Computed values

According to LAK on r2SCAN geometries, a Zn atom (bonded to 4 O at 1.87 to 2.10 Å) in underdense amorphous InGaZnO4 of density 5.24 g/cm³ (non-defective cell, melt-quench realization 6) (remark: such values missed their lab check; a learned potential made the glass; the sign means little, as η is near 1) has a ⁶⁷Zn quadrupole coupling C_Q (eQV_zz/h) of 30.3 MHz.